Formula, Symmetry, Method, Result
BaZn2P2, Pnma, r2SCAN + spin-orbit coupling, SOC-induced valence-band spin splitting 0.00 meV; k-linear spin-splitting coefficient of the valence band 0.00 eV Å; conduction band spin-splitting energy 0.00 meV; conduction band spin splitting parameter αc 0.00 eV Å
C12H8Ag2FeN8, C2/c, r2SCAN + spin-orbit coupling, SOC-induced valence-band spin splitting 0.00 meV; k-linear spin-splitting coefficient of the valence band 0.00 eV Å; conduction band spin-splitting energy 0.00 meV; conduction band spin splitting parameter αc 0.00 eV Å
Fr-Cd-Bi compound Fr4CdBi2, R-3m, r2SCAN + spin-orbit coupling, SOC-induced valence-band spin splitting 0.00 meV; k-linear spin-splitting coefficient of the valence band 0.00 eV Å; conduction band spin-splitting energy 0.00 meV; conduction band spin splitting parameter αc 0.00 eV Å
Na2SO3 (disodium sulfite), P-3, r2SCAN + spin-orbit coupling, SOC-induced valence-band spin splitting 0.00 meV; k-linear spin-splitting coefficient of the valence band 0.00 eV Å; conduction band spin-splitting energy 0.00 meV; conduction band spin splitting parameter αc 0.00 eV Å
C14H14N2O6Sn, C2/c, r2SCAN + spin-orbit coupling, SOC-induced valence-band spin splitting 0.00 meV; k-linear spin-splitting coefficient of the valence band 0.00 eV Å; conduction band spin-splitting energy 0.00 meV; conduction band spin splitting parameter αc 0.00 eV Å
Ag2Rb2SiS4, C2/c, r2SCAN + spin-orbit coupling, SOC-induced valence-band spin splitting 0.00 meV; k-linear spin-splitting coefficient of the valence band 0.00 eV Å; conduction band spin-splitting energy 0.00 meV; conduction band spin splitting parameter αc 0.00 eV Å
K2CuNbSe4 (potassium copper niobium selenide), Fddd, r2SCAN + spin-orbit coupling, SOC-induced valence-band spin splitting 0.00 meV; k-linear spin-splitting coefficient of the valence band 0.00 eV Å; conduction band spin-splitting energy 0.00 meV; conduction band spin splitting parameter αc 0.00 eV Å
LiMoO6P, P21/c, r2SCAN + spin-orbit coupling, SOC-induced valence-band spin splitting 0.00 meV; k-linear spin-splitting coefficient of the valence band 0.00 eV Å; conduction band spin-splitting energy 0.00 meV; conduction band spin splitting parameter αc 0.00 eV Å
C11H12O5, P-1, r2SCAN + spin-orbit coupling, SOC-induced valence-band spin splitting 0.00 meV; k-linear spin-splitting coefficient of the valence band 0.00 eV Å; conduction band spin-splitting energy 0.00 meV; conduction band spin splitting parameter αc 0.00 eV Å
Tl2NaPS4, I-42m, r2SCAN + spin-orbit coupling, SOC-induced valence-band spin splitting 0.00 meV; conduction band spin-splitting energy 47 meV; conduction band spin splitting parameter αc 0.40 eV Å
Li3CuO2 (lithium copper oxide), Ibam, r2SCAN + spin-orbit coupling, SOC-induced valence-band spin splitting 0.00 meV; k-linear spin-splitting coefficient of the valence band 0.00 eV Å; conduction band spin-splitting energy 0.00 meV; conduction band spin splitting parameter αc 0.00 eV Å
C20H16Cl4, P-1, r2SCAN + spin-orbit coupling, SOC-induced valence-band spin splitting 0.00 meV; k-linear spin-splitting coefficient of the valence band 0.00 eV Å; conduction band spin-splitting energy 0.00 meV; conduction band spin splitting parameter αc 0.00 eV Å
Cs2KNaTe2 (cesium potassium sodium telluride), Ibam, r2SCAN + spin-orbit coupling, SOC-induced valence-band spin splitting 0.00 meV; k-linear spin-splitting coefficient of the valence band 0.00 eV Å; conduction band spin-splitting energy 0.00 meV; conduction band spin splitting parameter αc 0.00 eV Å
BaAcNpO6, P-31c, r2SCAN + spin-orbit coupling, SOC-induced valence-band spin splitting 0.00 meV; k-linear spin-splitting coefficient of the valence band 0.00 eV Å; conduction band spin-splitting energy 0.00 meV; conduction band spin splitting parameter αc 0.00 eV Å
Fr2Bi2O5 (francium bismuth oxide), P1, r2SCAN + spin-orbit coupling, SOC-induced valence-band spin splitting 29 meV; conduction band spin-splitting energy 54 meV; conduction band spin splitting parameter αc 0.21 eV Å
C3H5N5, P21/c, r2SCAN + spin-orbit coupling, SOC-induced valence-band spin splitting 0.00 meV; k-linear spin-splitting coefficient of the valence band 0.00 eV Å; conduction band spin-splitting energy 0.00 meV; conduction band spin splitting parameter αc 0.00 eV Å
Mg3In2Se6, R3, r2SCAN + spin-orbit coupling, SOC-induced valence-band spin splitting 0.00 meV; k-linear spin-splitting coefficient of the valence band 0.05 eV Å; conduction band spin-splitting energy 0.00 meV
K3TiCl7 (potassium titanium chloride), Cm, r2SCAN + spin-orbit coupling, SOC-induced valence-band spin splitting 6 meV; conduction band spin-splitting energy 0.00 meV
langasite-type barium niobium gallium silicate, -, r2SCAN + spin-orbit coupling, SOC-induced valence-band spin splitting 0.00 meV; conduction band spin-splitting energy 0.00 meV
Pb3O2I2, Pnma, r2SCAN + spin-orbit coupling, SOC-induced valence-band spin splitting 0.00 meV; k-linear spin-splitting coefficient of the valence band 0.00 eV Å; conduction band spin-splitting energy 0.00 meV; conduction band spin splitting parameter αc 0.00 eV Å
RbHfF5 (rubidium hafnium fluoride), Cmce, r2SCAN + spin-orbit coupling, SOC-induced valence-band spin splitting 0.00 meV; k-linear spin-splitting coefficient of the valence band 0.00 eV Å; conduction band spin-splitting energy 0.00 meV; conduction band spin splitting parameter αc 0.00 eV Å
Cs2OsO5 (cesium osmium oxide), Fmm2, r2SCAN + spin-orbit coupling, SOC-induced valence-band spin splitting 0.00 meV; conduction band spin-splitting energy 21 meV; conduction band spin splitting parameter αc 0.12 eV Å
Sr6ScGaB6O18, R-3, r2SCAN + spin-orbit coupling, SOC-induced valence-band spin splitting 0.00 meV; k-linear spin-splitting coefficient of the valence band 0.00 eV Å; conduction band spin-splitting energy 0.00 meV; conduction band spin splitting parameter αc 0.00 eV Å
C10H16O4, P21, r2SCAN + spin-orbit coupling, SOC-induced valence-band spin splitting 1 meV; conduction band spin-splitting energy 0.00 meV